DFT results

formula, space group, system, functional, remark, result
La2BiO2, I4/mmm, -, LAK, -, N(E) within ~0.4 eV of EF 0.160 states/eV per atom
TaNb3Ru4(1 1 0) slab, "P4/mmm, No. 123", t_film = 4.3 Å, PBEsol, -, surface energy per unit area 2.5 J/m^2
Hg6Cd2SeS3Te4, "Pm, No. 6", -, r²SCAN, -, mixing enthalpy with respect to R3m Hg3CdSe2Te2 and R3m Hg3CdS2Te2 -2.681 meV atom⁻¹
La3RuTe, "C2/m, No. 12", -, PET-OMat-S (machine-learned potential), -, "G_VRH 17.73 GPa; VRH Young's modulus 46.42 GPa; polycrystalline Poisson's ratio ν (Hill average) 0.309; longitudinal wave velocity of the polycrystalline aggregate 3.025 km s⁻¹; speed of sound (shear waves, polycrystal) 1.590 km s⁻¹; Debye characteristic temperature from elastic data 169.3 K"
Au3Al2, Pnma, "(100) surface, 6.0 Å film", r2SCAN+D4, -, surface energy per unit area 1.3 J/m^2
BaLaMn2S5, "P4/mmm, No. 123", "I dopant on a S site (site 2 of 2), sublattice concentration 1/20", PBEsol+DMFT, not the ground state, largest long-lived d-shell local moment in the paramagnetic state 4.151 μ_B; largest unscreened (instantaneous) d-shell local moment 4.238 μ_B
SrMgSe2, "R-3m, No. 166", -, r2SCAN+SOC, -, conduction-band effective mass 0.41 mₑ
BeCdZn2S4, "Cm, No. 8", "Cl dopant on a S site (site 1 of 8), sublattice concentration 1/16", TM, "doubtful: the moment doesn't fit the electron count, so bands are partly filled on this k-mesh", total magnetic moment per cell 0.778 μ_B; maximum spin magnetic moment on a single atom 0.084 μ_B
HfRu2FeC, P4/mmm, "neutral Fe vacancy, 30-atom cell, from the pure elements", optPBE-vdW, doubtful: it includes the strain energy of another functional's geometry, E_f 1.6 eV
In2Al2AsSb3(11-20) slab, "P3m1, No. 156", t_film = 4.4 Å, r²SCAN, -, average nearest-neighbor distance 2.588 angstrom; separation of the film's two opposite outermost atomic planes 3.070 angstrom; closest atom–atom distance 2.408 angstrom
ZrPdZn11, P-1, "neutral Pd-on-Zn antisite (next to 1 Pd, 9 Zn and 2 Zr), 26-atom cell", HSE06, -, N(E) within ~0.4 eV of EF 0.282 states/eV per atom
CuMnAs, "P4/nmm, No. 129", "Mg dopant on a Mn site, sublattice concentration 1/8", PBEsol, -, N(E) within ~0.4 eV of EF 0.451 states/eV per atom; spin polarization around the Fermi energy -12.12 %; total magnetic moment per cell 4.15 μ_B; maximum spin magnetic moment on a single atom 3.203 μ_B
magnesium cyanamide(1 1 0) slab, "I-42d, No. 122", t_film = 15.8 Å, HISS, "doubtful: the cells may differ in a second way, such as a distortion that only some of them made, so their differences needn't come from the stated change", electron affinity χ 1.7 eV
W6Ag, C2/m, "(100) surface, 9.4 Å film", r²SCAN, -, surface energy per unit area 3.4 J/m^2
CdP2, Pna21, "Sn substituting for P (site 2 of 2), 1 in 16", PBEsol, -, ΔE_sub 1.3 eV
ZrIr2Si, "Cmcm, No. 63", -, r²SCAN, -, a-axis lattice constant 3.735 angstrom; lattice constant b 9.630 angstrom; lattice constant c 6.899 angstrom; density ρ 13.48 g/cm³; average nearest-neighbor distance 2.506 angstrom; closest atom–atom distance 2.432 angstrom
InNiF6, "R-3, No. 148", -, MACE-MPA-0 (machine-learned potential), -, "single-crystal elastic constant C44 39.83 GPa; polycrystalline Poisson's ratio ν (Hill average) 0.059; longitudinal wave velocity of the polycrystalline aggregate 4.009 km s⁻¹; speed of sound (shear waves, polycrystal) 2.744 km s⁻¹; Debye characteristic temperature from elastic data 367.6 K"
BeCd4Se4S, "I-4, No. 82", -, PBEsol, -, average volume per atom 25 Å³/atom
Sn4Si4CGe7, P1, "Sb substituting for Si (site 4 of 4), 1 in 8", r²SCAN, -, a-axis lattice constant 4.066 angstrom; lattice constant b 7.005 angstrom; lattice constant c 13.89 angstrom; average distance from the dopant site to its nearest neighbor 2.227 angstrom; volume change per atom 2.525 %
ZrNiCu4, F-43m, -, r2SCAN-L, -, N(E) within ~0.4 eV of EF 0.493 states/eV per atom
CaMg2Cu2, "I4/mmm, No. 139", "neutral antisite Ca on the Cu sublattice, calculated in a cell of 25 atoms", OFR2, -, N(E) within ~0.4 eV of EF 0.513 states/eV per atom
Hf4TiSSe9, "Cm, No. 8", -, rVV10, -, E_form -1.3 eV atom⁻¹
CoGa2(1 0 0) slab, "I4/mmm, No. 139", t_film = 7.9 Å, PBEsol, -, WF 4.6 eV
BaIrPdIn2, "P4/nmm, No. 129", "neutral antisite In on the Ir sublattice, calculated in a cell of 30 atoms", PBEsol, -, N(E) within ~0.4 eV of EF 0.569 states/eV per atom